Simulation summary

compound & space group & case & functional & remark & result \\
\hline
Ru(0001), with a quarter layer of O in hcp hollows (2×2) & - & O atom (bonded to H and C; donating an H bond to O) of intact adsorbed CF3COOH, coverage 0.99 per nm² & r²SCAN ΔSCF on r²SCAN+rVV10 geometries & its lab check passed, but had no case like this & O 1s BE (vs. E$_F$, one-point calibration to experiment) 533.27 eV \\
α-quartz GeO$_2$ & P3$_1$21 & vacancy-fluorine pair (V$_{\mathrm{Ge}}$–F$_{\mathrm{O}}$), most stable geometry for each charge state & DFT-r2SCAN & its two charges lie on unlike sites or axes; not checked against measurements & (0/−) thermodynamic transition level above the valence band edge 2.02 eV; pressure coefficient of ε(0/-1) − E$_V$ -16 meV/GPa; rate of change with pressure of E$_C$ − E$_T$ for the (0/-1) level 57 meV/GPa \\
gaseous SiFCl2 & - & name: dichlorofluorosilyl radical & ωB97M-V without VV10//ωB97X-D3(BJ) & - & dipole moment μ 0.90 D \\
InGaZnO$_4$ in the amorphous phase & - & O atom (bonded to 2 Ga and 1 Zn; 2.82 Å from the defect) (the higher in shift of 2 such) at an O vacancy holding one H (charge -1; as H on metal; the missing O was bonded to 2 Ga and 1 Zn; nearest metals Ga at 1.6 Å, Zn at 1.6 Å, Ga at 1.9 Å, Zn at 3.6 Å and Ga at 3.8 Å) & DFT-r2SCAN & not checked against measurements; a learned potential made the glass; metals trap two of the electrons, and in HSE06 such forms are almost never as stable as charge +1; includes a lasting rearrangement of the glass; without the cell's charged background, about 0.2 eV higher per unit of positive charge; with the core hole its sign may differ & O 1s XPS binding energy shift (initial-state approximation) referenced to the mean of all O sites in the defect-free film 0.21 eV; defect-induced initial-state shift in the O 1s binding energy of the same atom -0.09 eV \\
NbAl$_3$ & I4/mmm & oxygen interstitial defect (O$_{\mathrm{i}}$), lowest-energy site, O coordinated by 5 Al and 1 Nb & DFT-r2SCAN & - & minimum O-Al distance 1.98 Å; minimum O-Nb distance 2.17 Å; distance between the O atom and the closest Al site of the perfect lattice 1.92 Å \\
MoP & P-6m2 & free-standing 0.8 nm thick (0001) film, 5 atomic layers, both faces Mo-terminated, with 5.5 F atoms/nm² adsorbed in an ordered layer on the top face, 300 K, current along [1-100] & PBEsol + non-self-consistent spin-orbit coupling on rescaled r²SCAN geometries & not checked against measurements & ballistic Landauer conductance per width 7.42 G₀/nm; ballistic electrical conductance divided by cross-section area 0.728 ×10¹⁵ S/m²; bulk-normalized ballistic conductance per area 1.18; σ/σ$_{bulk}$ in the constant relaxation time approximation with τ = τ$_{bulk}$ 0.510 \\
junction of two fcc Rh(111) electrodes with 3.6 O atoms per nm² between them & - & sequence from the lowest layer up, close-packed rows parallel, top and bottom leads aligned & RPBE & the same calculation in r2SCAN missed its lab check; an idealized interface & minimum work of separation 2.45 J/m^2 \\
an isolated pair of neutral Cl and Hg atoms & - & lowest electronic state found & scalar-relativistic r²SCAN & - & E(HOMO) at a distance of 0.3 Å -3.98 eV; E(HOMO) at a distance of 0.35 Å -2.22 eV; E(HOMO) at a distance of 0.4 Å -1.87 eV; E(HOMO) at a distance of 0.45 Å -3.00 eV; E(HOMO) at a distance of 0.5 Å -2.38 eV; E(HOMO) at a distance of 0.6 Å -2.05 eV \\
a-InGaZnO (In:Ga:Zn = 2:1:2) & - & O atom (bonded to 2 Ga and 1 Zn at 1.81 to 1.93 Å), defect-free, melt-quenched sample 3 & LAK on r²SCAN geometries & such values missed their lab check; a learned potential made the glass & oxygen-17 quadrupolar coupling C_Q 4.08 MHz \\
IrO$_2$ & P4$_2$/mnm & H bound to the Ir vacancy & RPBE on rescaled r²SCAN geometries & not checked against measurements & log₁₀(N$_{vac}$/N$_{host}$) for a trapped H fraction of 0.5 at T = 100 °C -22.6; log₁₀(N$_{vac}$/N$_{host}$) for a trapped H fraction of 0.5 at T = 400 °C -12.8; log₁₀(N$_{vac}$/N$_{host}$) for a trapped H fraction of 0.5 at T = 800 °C -8.4 \\
initially bare Mo(100), after adsorbing 7.6 F per nm² & - & reaction 1/2 F2(g) → F(surface), 0.79 nm² cell & rev-vdW-DF2//r²SCAN+rVV10 & r2SCAN+rVV10 missed its lab check; r2SCAN+rVV10's magnetism here may be an artefact & average ΔE of reaction over the coverage range from zero to the present coverage -4.33 eV; average reaction energy from 5.1 per nm² to this coverage -4.32 eV \\
AlN & P63mc & wurtzite structure, in shear on (11-22) along [-1-123], other stresses relaxed & HSE06 on r²SCAN geometries & the same calculation in r2SCAN missed its lab check & theoretical shear strength estimated at the r2SCAN peak-stress strain 21.6 GPa \\
unsupported 3-cation-layer Hf$_{0.5}$Zr$_{0.5}$O$_2$ (112) slab cleaved from the tetragonal P42/nmc phase & - & hkl in the 3.6 × 3.6 × 5.2 Å cell setting, plane-by-plane Hf/Zr alternation, pristine surfaces, symmetry enforced & r²SCAN+rVV10 & not checked against measurements; keeps its phase only while its symmetry is held & surface energy per unit area (mean of both faces) 2.13 J/m^2; ΔE$_{tot}$ w.r.t. the bulk P21/c phase 1717.9 meV per cation; E$_{rel}$ with respect to the lowest minimum located for this film 254 meV per cation; absolute electrostatic potential energy difference between the vacuum regions on either side of the slab 0.00 eV \\
self-trapped holes (peroxide, charge state +2) in amorphous Ga-Zn-O (Ga:Zn = 2:1) & - & residing within a few Å of oxygen at the upper edge of the valence band, initially bound to zinc at 1.86, 1.87 and 1.90 Å, E$_F$ at the bottom of the conduction band, relative to the film without defects & HISS & a learned potential made the glass; not checked against measurements, and a related check on crystals missed; one site in one model & formation energy in charge state +2 5.79 eV \\
WSi$_2$ & I4/mmm & C11b-type, [001] tensile test with a constant 2 GPa hydrostatic tensile preload, lateral and shear stresses relaxed, stress and strain zeroed at the preload & DFT-r2SCAN & past the first instability in r2SCAN & stiffness of the softest long-wavelength acoustic mode at a tensile strain of 10% 93.5 GPa; stiffness of the softest long-wavelength acoustic mode at a tensile strain of 12.5% 56.4 GPa \\
a-SiO$_2$ with an OH site density of 4.1 sites/nm² & - & WF6 adsorbed on a full inhibitor layer of (dimethylamino)trimethylsilane (bound by SiMe3(NMe2) + H* → SiC3H9* + C2H7N; 2.8 per nm²), less one molecule per cell,, A = 1.45 nm² per cell & transition-state theory on r²SCAN+rVV10 & not checked against measurements; one patch of a glass that a learned potential made; the slab has a lower form; with estimated vibrations & base-10 logarithm of the rate constant for desorption of the intact molecule in s⁻¹ at 250 °C 12.9 \\